DFT results

* tetragonal HfNbIn [I4mm, No. 107], neutral hafnium-on-indium antisite defect, 27-atom cell, from the pure elements: r²SCAN defect formation enthalpy ΔH<sub>f</sub> 0.12 eV
* tetragonal WPtCu [P4/nmm, No. 129], neutral hydrogen interstitial, 54-atom cell, from the pure elements: HSE (remark: doubtful: it includes the strain energy of another functional's geometry) defect formation enthalpy ΔH<sub>f</sub> 0.14 eV
* sodalite-type ZnO, neutral native oxygen interstitial, 24-atom cell, Zn-rich: vdW-DF3-opt2 (remark: doubtful: it includes the strain energy of another functional's geometry) defect formation enthalpy ΔH<sub>f</sub> 4.11 eV
* MnBiS2Cl [Pnma], neutral Cl vacancy, 40-atom cell, from the pure elements: MACE-MPA-0 (machine-learned potential) (remark: not the ground state) defect formation enthalpy ΔH<sub>f</sub> 2.29 eV
* orthorhombic Ta<sub>3</sub>Ir<sub>5</sub> [Cmmm, No. 65], neutral tantalum monovacancy (next to 10 Ir and 2 Ta), 32-atom cell, Ir-rich: SevenNet-0 (machine-learned potential) defect formation enthalpy ΔH<sub>f</sub> 0.82 eV
* rhombohedral MgBiO<sub>3</sub> [R-3, No. 148], neutral lithium interstitial, 70-atom cell, from the pure elements: SevenNet-0 (machine-learned potential) defect formation enthalpy ΔH<sub>f</sub> -2.57 eV
* monoclinic In<sub>4</sub>Ga<sub>2</sub>P<sub>3</sub>Sb<sub>3</sub> [C2, No. 5], neutral gallium monovacancy, 24-atom cell, from the pure elements: LDA (remark: doubtful: it includes the strain energy of another functional's geometry) defect formation enthalpy ΔH<sub>f</sub> 2.61 eV
* La2Cu2GeSn [P-6m2], neutral Sn-on-Ge antisite, 24-atom cell, from the pure elements: GGA-PBEsol defect formation enthalpy ΔH<sub>f</sub> 0.19 eV